Relaxed structures from a DFT study of Te on Ge's site at the Lomer edge dislocation in Ge (Fd-3m)

They can include metastable forms and reference structures, such as a clean host or a free molecule. Learned potentials proposed many of the starting structures, and made any amorphous part.

The defect in the dipole's cell (Ge559Te, charge -2), relaxed in r2SCAN:
560
Lattice="19.962 -20.1924 -2.0262 19.9653 20.1924 1.9898 0 0 16.0607" pbc="T T T"
Ge 32.71 -6.322 -0.052
Ge 20.068 -18.034 -0.021
Ge 18.182 -16.555 -0.019
Ge 22.17 -16.588 -0.023
Ge 20.5 -12.274 -0.02
Ge 24.518 -12.266 -0.025
Ge 16.589 -12.226 -0.016
Ge 12.658 -12.102 -0.014
Ge 14.663 -10.778 -0.015
Ge 18.562 -10.804 -0.017
Ge 22.51 -10.824 -0.022
Ge 26.584 -10.836 -0.026
Ge 8.658 -6.779 -0.011
Ge 12.651 -6.778 -0.015
Ge 16.524 -6.614 -0.017
Ge 20.395 -6.503 -0.022
Ge 24.423 -6.459 -0.026
Ge 28.616 -6.265 -0.002
Ge 10.654 -5.479 -0.012
Ge 6.797 -5.268 -0.01
Ge 14.513 -5.268 -0.015
Ge 18.358 -5.06 -0.018
Ge 22.327 -5.034 -0.022
Ge 26.392 -4.954 -0.04
Ge 34.864 -4.955 -0.031
Ge 30.722 -4.778 0.043
Ge 9.41 -1.312 -0.012
Ge 11.899 -1.31 -0.014
Ge 5.659 -0.818 -0.008
Ge 15.641 -0.818 -0.019
Ge 1.637 -0.742 -0.006
Ge 19.638 -0.742 -0.026
Ge 23.623 -0.683 -0.047
Ge 37.537 -0.692 -0.039
Ge 33.454 -0.584 -0.014
Ge 19.714 -19.441 1.99
Ge 22.352 -15.153 1.985
Ge 18.367 -15.138 1.989
Ge 20.404 -13.702 1.987
Ge 24.442 -13.732 1.983
Ge 16.517 -13.6 1.991
Ge 10.65 -9.437 1.996
Ge 14.667 -9.435 1.992
Ge 18.565 -9.407 1.99
Ge 22.51 -9.371 1.986
Ge 26.588 -9.333 1.981
Ge 30.625 -9.316 1.977
Ge 8.638 -8.111 1.997
Ge 12.663 -8.111 1.993
Ge 16.591 -7.986 1.991
Ge 20.495 -7.927 1.988
Ge 24.512 -7.919 1.983
Ge 28.599 -7.809 1.979
Ge 10.654 -4.177 1.996
Ge 6.891 -3.906 1.997
Ge 14.418 -3.905 1.994
Ge 18.134 -3.646 1.99
Ge 22.032 -3.617 1.986
Ge 25.889 -3.572 1.981
Ge 35.135 -3.5 1.972
Ge 30.875 -3.164 1.975
Ge 8.888 -2.601 1.996
Ge 12.42 -2.6 1.995
Ge 5.225 -2.216 2
Ge 16.081 -2.212 1.991
Ge 19.981 -2.14 1.988
Ge 23.866 -2.07 1.987
Ge 37.271 -2.116 1.968
Ge 33.19 -2.049 1.972
Te 27.915 -1.868 1.98
Ge 8.292 1.977 1.999
Ge 13.01 1.979 1.992
Ge 4.127 2.118 2.003
Ge 17.155 2.125 1.986
Ge 21.149 2.173 1.984
Ge 36.078 2.212 1.972
Ge 25.074 2.273 1.983
Ge 28.809 2.603 1.978
Ge 32.364 2.571 1.977
Ge 10.651 3.254 1.996
Ge 6.32 3.503 2
Ge 14.973 3.514 1.99
Ge 19.061 3.626 1.986
Ge 23.012 3.68 1.983
Ge 26.803 3.906 1.98
Ge 34.376 3.877 1.976
Ge 30.6 4.159 1.978
Ge 8.634 7.84 1.998
Ge 12.671 7.841 1.993
Ge 16.743 7.93 1.988
Ge 20.748 7.935 1.984
Ge 24.66 7.978 1.981
Ge 28.595 8.093 1.98
Ge 10.655 9.354 1.997
Ge 14.685 9.356 1.99
Ge 18.744 9.383 1.986
Ge 22.689 9.4 1.982
Ge 26.591 9.418 1.981
Ge 30.611 9.416 1.978
Ge 24.752 13.58 1.98
Ge 16.857 13.738 1.983
Ge 20.882 13.698 1.983
Ge 22.919 15.134 1.984
Ge 18.95 15.16 1.988
Ge 30.719 -4.775 3.911
Ge 20.07 -18.034 3.996
Ge 18.184 -16.554 3.998
Ge 22.172 -16.586 3.994
Ge 20.5 -12.273 3.995
Ge 24.519 -12.265 3.991
Ge 16.589 -12.225 3.998
Ge 12.659 -12.102 4.002
Ge 14.664 -10.777 4
Ge 18.562 -10.804 3.997
Ge 22.511 -10.823 3.993
Ge 26.584 -10.836 3.988
Ge 8.658 -6.78 4.006
Ge 12.651 -6.779 4.002
Ge 16.524 -6.615 4.001
Ge 20.394 -6.503 3.998
Ge 24.423 -6.459 3.992
Ge 28.616 -6.264 3.961
Ge 32.707 -6.321 3.999
Ge 10.654 -5.48 4.003
Ge 6.797 -5.268 4.005
Ge 14.513 -5.268 4.001
Ge 18.358 -5.061 3.998
Ge 22.327 -5.034 3.996
Ge 26.394 -4.956 4.004
Ge 34.864 -4.955 3.974
Ge 9.409 -1.312 4.004
Ge 11.899 -1.309 4.003
Ge 5.659 -0.818 4.009
Ge 15.642 -0.817 4
Ge 1.637 -0.742 4.012
Ge 19.64 -0.74 4.001
Ge 23.622 -0.684 4.02
Ge 37.537 -0.692 3.977
Ge 33.452 -0.584 3.961
Ge 7.883 0.561 4.008
Ge 13.422 0.566 4.001
Ge 3.785 0.7 4.013
Ge 17.505 0.715 3.997
Ge 21.502 0.779 3.999
Ge 35.649 0.816 3.982
Ge 25.43 0.91 4.023
Ge 29.348 1.304 3.971
Ge 31.861 1.251 3.972
Ge 10.65 4.789 4.004
Ge 6.453 4.966 4.008
Ge 14.841 4.971 3.998
Ge 18.889 5.051 3.995
Ge 22.856 5.083 3.997
Ge 34.468 5.245 3.981
Ge 26.73 5.264 3.992
Ge 30.604 5.462 3.985
Ge 8.606 6.324 4.006
Ge 12.695 6.328 4.001
Ge 16.809 6.472 3.998
Ge 20.827 6.515 3.995
Ge 24.717 6.608 3.99
Ge 28.605 6.761 3.988
Ge 32.606 6.757 3.984
Ge 18.756 10.832 3.994
Ge 22.7 10.794 3.991
Ge 26.598 10.76 3.989
Ge 14.693 10.853 3.999
Ge 24.676 12.209 3.989
Ge 16.761 12.282 3.996
Ge 20.773 12.275 3.992
Ge 12.697 12.38 4.001
Ge 19.196 16.591 3.995
Ge 23.131 16.551 3.992
Ge 21.27 18.04 3.992
Ge 27.623 -0.382 4.183
Ge 30.649 -3.266 5.948
Ge 19.701 -19.443 6.003
Ge 22.352 -15.152 6.001
Ge 18.367 -15.136 6.004
Ge 20.405 -13.7 6.003
Ge 24.442 -13.731 5.998
Ge 16.516 -13.6 6.005
Ge 10.651 -9.438 6.012
Ge 14.667 -9.437 6.009
Ge 18.563 -9.409 6.007
Ge 22.51 -9.373 6.002
Ge 26.591 -9.327 5.99
Ge 30.62 -9.317 5.989
Ge 8.639 -8.112 6.013
Ge 12.663 -8.112 6.01
Ge 16.591 -7.989 6.008
Ge 20.494 -7.93 6.006
Ge 24.51 -7.921 6.002
Ge 28.601 -7.792 5.976
Ge 10.656 -4.176 6.011
Ge 6.883 -3.906 6.013
Ge 14.431 -3.904 6.009
Ge 18.175 -3.644 6.005
Ge 22.135 -3.607 6.004
Ge 26.226 -3.49 6.001
Ge 34.982 -3.494 5.983
Ge 8.884 -2.6 6.012
Ge 12.428 -2.6 6.01
Ge 5.208 -2.217 6.016
Ge 16.105 -2.215 6.006
Ge 20.043 -2.144 6.004
Ge 24.038 -2.106 6.012
Ge 37.174 -2.109 5.983
Ge 28.217 -1.99 6.009
Ge 33.009 -1.974 5.98
Ge 8.291 1.977 6.015
Ge 13.011 1.979 6.009
Ge 4.127 2.118 6.02
Ge 17.157 2.124 6.005
Ge 21.151 2.172 6.01
Ge 36.08 2.214 5.988
Ge 25.073 2.269 6.041
Ge 28.819 2.588 5.995
Ge 32.37 2.564 5.98
Ge 10.652 3.254 6.013
Ge 6.321 3.503 6.016
Ge 14.974 3.514 6.008
Ge 19.063 3.625 6.006
Ge 23.014 3.68 6.015
Ge 26.811 3.895 5.996
Ge 34.377 3.877 5.986
Ge 30.605 4.152 5.988
Ge 8.634 7.841 6.013
Ge 12.671 7.841 6.009
Ge 16.743 7.931 6.005
Ge 20.747 7.937 6.002
Ge 24.661 7.979 5.999
Ge 28.596 8.094 5.996
Ge 10.655 9.355 6.009
Ge 14.685 9.357 6.009
Ge 18.744 9.385 6.003
Ge 22.69 9.4 5.999
Ge 26.592 9.418 5.997
Ge 30.611 9.417 5.993
Ge 24.752 13.58 5.998
Ge 16.857 13.739 6.011
Ge 20.882 13.698 6.004
Ge 22.92 15.134 5.998
Ge 18.949 15.16 6.001
Ge 20.065 -18.034 8.01
Ge 18.182 -16.553 8.011
Ge 22.169 -16.587 8.007
Ge 20.5 -12.273 8.011
Ge 24.52 -12.263 8.005
Ge 16.587 -12.229 8.015
Ge 12.658 -12.106 8.018
Ge 14.662 -10.781 8.016
Ge 18.561 -10.806 8.014
Ge 22.511 -10.824 8.009
Ge 26.587 -10.832 8
Ge 8.656 -6.778 8.02
Ge 12.652 -6.777 8.017
Ge 16.528 -6.614 8.015
Ge 20.402 -6.501 8.012
Ge 24.433 -6.456 8.006
Ge 28.568 -6.298 7.998
Ge 32.668 -6.308 7.992
Ge 10.654 -5.479 8.018
Ge 6.793 -5.268 8.021
Ge 14.516 -5.268 8.016
Ge 18.366 -5.062 8.013
Ge 22.341 -5.039 8.011
Ge 26.402 -4.955 8.005
Ge 34.827 -4.953 7.991
Ge 30.619 -4.767 7.986
Ge 9.411 -1.311 8.019
Ge 11.902 -1.31 8.018
Ge 5.653 -0.819 8.024
Ge 15.655 -0.82 8.013
Ge 1.623 -0.745 8.027
Ge 19.668 -0.746 8.012
Ge 23.688 -0.692 8.015
Ge 37.512 -0.693 7.992
Ge 27.792 -0.556 8.006
Ge 33.405 -0.564 7.992
Ge 7.881 0.559 8.022
Ge 13.429 0.563 8.016
Ge 3.778 0.699 8.027
Ge 17.522 0.71 8.011
Ge 21.541 0.762 8.009
Ge 25.559 0.832 8.013
Ge 35.631 0.819 7.996
Ge 29.35 1.293 8
Ge 31.849 1.288 7.998
Ge 10.651 4.789 8.02
Ge 6.453 4.967 8.024
Ge 14.841 4.972 8.015
Ge 18.891 5.051 8.012
Ge 22.856 5.086 8.018
Ge 34.468 5.244 7.994
Ge 26.735 5.259 8.004
Ge 30.606 5.456 7.998
Ge 8.606 6.324 8.021
Ge 12.694 6.329 8.017
Ge 16.811 6.471 8.014
Ge 20.827 6.517 8.013
Ge 24.721 6.605 8.005
Ge 28.608 6.758 8.002
Ge 32.605 6.755 7.997
Ge 14.699 10.841 8.028
Ge 18.757 10.831 8.013
Ge 22.702 10.793 8.008
Ge 26.6 10.759 8.005
Ge 24.677 12.208 8.006
Ge 16.762 12.275 8.015
Ge 20.774 12.272 8.009
Ge 12.703 12.356 8.019
Ge 19.125 16.594 8.01
Ge 23.102 16.552 8.007
Ge 21.227 18.041 8.008
Ge 19.701 -19.443 10.016
Ge 22.353 -15.151 10.014
Ge 18.367 -15.137 10.019
Ge 20.404 -13.701 10.017
Ge 24.444 -13.73 10.012
Ge 16.516 -13.601 10.024
Ge 10.651 -9.438 10.026
Ge 14.667 -9.436 10.022
Ge 18.564 -9.408 10.021
Ge 22.511 -9.371 10.016
Ge 26.585 -9.336 10.011
Ge 30.613 -9.321 10.007
Ge 8.638 -8.111 10.027
Ge 12.663 -8.111 10.024
Ge 16.592 -7.988 10.022
Ge 20.496 -7.929 10.019
Ge 24.512 -7.919 10.014
Ge 28.592 -7.809 10.011
Ge 10.656 -4.175 10.026
Ge 6.881 -3.905 10.028
Ge 14.434 -3.904 10.024
Ge 18.181 -3.644 10.019
Ge 22.151 -3.607 10.016
Ge 26.254 -3.498 10.013
Ge 34.963 -3.496 10.003
Ge 30.617 -3.245 10.007
Ge 8.884 -2.599 10.026
Ge 12.429 -2.601 10.025
Ge 5.204 -2.218 10.03
Ge 16.11 -2.216 10.021
Ge 20.053 -2.15 10.018
Ge 24.059 -2.109 10.017
Ge 37.161 -2.11 9.999
Ge 28.227 -1.975 10.011
Ge 32.99 -1.973 10.004
Ge 8.29 1.977 10.029
Ge 13.015 1.977 10.023
Ge 4.124 2.117 10.034
Ge 17.165 2.122 10.016
Ge 21.169 2.163 10.014
Ge 25.112 2.232 10.012
Ge 36.075 2.216 10.002
Ge 28.822 2.587 10.008
Ge 32.375 2.58 10.007
Ge 10.653 3.251 10.026
Ge 6.319 3.502 10.03
Ge 14.98 3.512 10.021
Ge 19.076 3.616 10.016
Ge 23.042 3.658 10.013
Ge 26.816 3.892 10.01
Ge 34.38 3.886 10.006
Ge 30.601 4.156 10.008
Ge 8.632 7.839 10.028
Ge 12.669 7.841 10.025
Ge 16.746 7.925 10.026
Ge 20.746 7.941 10.016
Ge 24.665 7.977 10.013
Ge 28.599 8.09 10.011
Ge 14.689 9.346 10.029
Ge 10.65 9.355 10.023
Ge 18.743 9.384 10.019
Ge 22.693 9.398 10.014
Ge 26.595 9.416 10.012
Ge 30.612 9.415 10.009
Ge 24.746 13.582 10.012
Ge 16.835 13.744 10.02
Ge 20.869 13.701 10.016
Ge 22.909 15.134 10.013
Ge 18.929 15.16 10.016
Ge 20.07 -18.033 12.022
Ge 18.184 -16.555 12.024
Ge 22.172 -16.586 12.021
Ge 20.5 -12.274 12.025
Ge 24.52 -12.264 12.022
Ge 16.588 -12.226 12.03
Ge 12.659 -12.103 12.032
Ge 14.663 -10.779 12.03
Ge 18.562 -10.805 12.028
Ge 22.51 -10.824 12.022
Ge 26.586 -10.833 12.023
Ge 8.656 -6.778 12.035
Ge 12.651 -6.777 12.031
Ge 16.527 -6.614 12.029
Ge 20.402 -6.501 12.025
Ge 24.432 -6.456 12.021
Ge 28.568 -6.297 12.023
Ge 32.669 -6.309 12.016
Ge 10.653 -5.479 12.033
Ge 6.793 -5.268 12.035
Ge 14.516 -5.268 12.031
Ge 18.365 -5.062 12.028
Ge 22.341 -5.038 12.024
Ge 26.401 -4.956 12.021
Ge 34.827 -4.954 12.013
Ge 30.62 -4.767 12.028
Ge 9.411 -1.31 12.033
Ge 11.902 -1.309 12.032
Ge 5.652 -0.82 12.038
Ge 15.655 -0.82 12.027
Ge 1.623 -0.744 12.04
Ge 19.668 -0.745 12.023
Ge 23.687 -0.691 12.017
Ge 37.512 -0.693 12.006
Ge 27.792 -0.554 12.014
Ge 33.404 -0.564 12.016
Ge 7.88 0.559 12.036
Ge 13.43 0.563 12.03
Ge 3.778 0.698 12.04
Ge 17.522 0.71 12.023
Ge 21.541 0.762 12.021
Ge 25.559 0.832 12.012
Ge 35.63 0.819 12.008
Ge 29.35 1.294 12.016
Ge 31.849 1.288 12.016
Ge 10.649 4.788 12.033
Ge 6.453 4.965 12.038
Ge 14.842 4.969 12.027
Ge 18.895 5.044 12.021
Ge 22.858 5.084 12.009
Ge 34.468 5.243 12.018
Ge 26.737 5.258 12.017
Ge 30.606 5.454 12.019
Ge 8.605 6.322 12.036
Ge 12.693 6.325 12.031
Ge 16.818 6.459 12.026
Ge 20.83 6.513 12.017
Ge 24.723 6.603 12.019
Ge 28.609 6.757 12.019
Ge 32.605 6.754 12.016
Ge 18.75 10.834 12.025
Ge 22.698 10.795 12.02
Ge 26.598 10.76 12.018
Ge 14.684 10.853 12.029
Ge 24.674 12.209 12.019
Ge 16.752 12.281 12.027
Ge 20.768 12.274 12.022
Ge 12.678 12.378 12.031
Ge 19.114 16.593 12.025
Ge 23.096 16.552 12.022
Ge 21.219 18.039 12.023
Ge 19.714 -19.44 14.029
Ge 22.352 -15.153 14.03
Ge 18.366 -15.138 14.034
Ge 20.404 -13.702 14.032
Ge 24.441 -13.732 14.028
Ge 16.517 -13.6 14.038
Ge 10.65 -9.438 14.041
Ge 14.667 -9.436 14.037
Ge 18.564 -9.408 14.035
Ge 22.509 -9.374 14.03
Ge 26.591 -9.328 14.032
Ge 30.62 -9.318 14.026
Ge 8.638 -8.112 14.042
Ge 12.663 -8.112 14.038
Ge 16.591 -7.988 14.036
Ge 20.494 -7.93 14.032
Ge 24.509 -7.922 14.027
Ge 28.6 -7.792 14.044
Ge 10.656 -4.176 14.041
Ge 6.883 -3.905 14.042
Ge 14.431 -3.904 14.038
Ge 18.174 -3.643 14.034
Ge 22.135 -3.606 14.029
Ge 26.224 -3.488 14.022
Ge 34.983 -3.494 14.021
Ge 8.884 -2.6 14.04
Ge 12.427 -2.6 14.039
Ge 5.208 -2.217 14.045
Ge 16.105 -2.215 14.036
Ge 20.042 -2.144 14.031
Ge 24.037 -2.105 14.022
Ge 37.175 -2.11 14.014
Ge 28.215 -1.988 14.01
Ge 33.01 -1.974 14.027
Ge 8.291 1.977 14.043
Ge 13.011 1.978 14.036
Ge 4.126 2.118 14.048
Ge 17.157 2.123 14.028
Ge 21.153 2.169 14.022
Ge 36.08 2.214 14.017
Ge 25.074 2.268 13.983
Ge 28.819 2.587 14.024
Ge 32.37 2.563 14.035
Ge 10.651 3.253 14.04
Ge 6.32 3.502 14.045
Ge 14.974 3.512 14.035
Ge 19.066 3.621 14.03
Ge 23.015 3.678 14.014
Ge 26.812 3.895 14.025
Ge 34.376 3.876 14.026
Ge 30.605 4.151 14.03
Ge 8.632 7.839 14.043
Ge 12.668 7.84 14.037
Ge 16.747 7.924 14.026
Ge 20.749 7.935 14.025
Ge 24.662 7.978 14.024
Ge 28.596 8.093 14.024
Ge 14.689 9.345 14.03
Ge 10.65 9.355 14.044
Ge 18.745 9.38 14.028
Ge 22.691 9.398 14.026
Ge 26.592 9.417 14.025
Ge 30.611 9.416 14.023
Ge 24.746 13.581 14.026
Ge 16.835 13.744 14.035
Ge 20.87 13.701 14.031
Ge 22.91 15.134 14.029
Ge 18.93 15.16 14.033
Ge 30.653 -3.268 14.067
Ge 27.62 -0.382 15.836
Ge 13.421 0.565 16.045
Ge 17.504 0.715 16.037
Ge 21.501 0.776 16.033
Ge 35.65 0.816 16.021
Ge 25.43 0.911 16.003
Ge 29.348 1.302 16.046
Ge 31.862 1.251 16.042
Ge 10.65 4.788 16.047
Ge 14.84 4.972 16.042
Ge 18.889 5.05 16.036
Ge 22.856 5.083 16.03
Ge 34.468 5.245 16.03
Ge 26.73 5.263 16.029
Ge 30.604 5.462 16.032
Ge 12.694 6.328 16.046
Ge 16.81 6.471 16.04
Ge 20.827 6.514 16.035
Ge 24.717 6.608 16.033
Ge 28.605 6.761 16.032
Ge 32.605 6.757 16.029
Ge 14.699 10.84 16.031
Ge 18.759 10.828 16.036
Ge 22.701 10.792 16.033
Ge 26.599 10.759 16.033
Ge 24.676 12.208 16.033
Ge 16.763 12.273 16.038
Ge 20.774 12.271 16.036
Ge 12.704 12.355 16.043
Ge 19.126 16.594 16.041
Ge 23.102 16.552 16.037
Ge 21.227 18.041 16.038
Ge 7.883 0.56 16.051
Ge 3.785 0.7 16.055
Ge 6.453 4.966 16.053
Ge 8.606 6.323 16.051
